Computed values

Compound	Space group	Case	Functional	Result
KGdTe<sub>2</sub>	R-3m	-0.8% uniaxial strain along [0001]	GGA-PBEsol	lowest optical phonon at the zone centre (negative if imaginary) 90.00 cm⁻¹
ScIr<sub>2</sub>Ga	Fm-3m	-	HSE06	density of states within about 0.2 eV of the Fermi level 0.068 states/eV per atom
BaZnGa<sub>3</sub>	I4mm	-	HISS	calculated band gap 0.00 eV
CaGa<sub>2</sub>S<sub>2</sub>Te<sub>2</sub>	C2	-	HISS	transverse speed of sound in a polycrystal 2.005 km/s; elastic Debye temperature 216.7 K
AgNa<sub>2</sub>LaI<sub>6</sub>	R3	-	WC	mean electron mass 0.95 m_e
Hf<sub>3</sub>NbCN<sub>3</sub>	Immm	-	r²SCAN	density of states within about 0.2 eV of the Fermi level 0.276 states/eV per atom
Ba<sub>3</sub>Ca<sub>2</sub>SnS<sub>6</sub>	C2	on the lattice of Ba3Pb2SnS6	GGA-PBEsol	lowest optical phonon at the zone centre (negative if imaginary) 50.05 cm⁻¹; mean electronic relative permittivity 5.859; long-wavelength refractive index (mean over directions) 2.421
Au2Al2Se3Te	C2	-	r²SCAN	energy of formation -0.52 eV/atom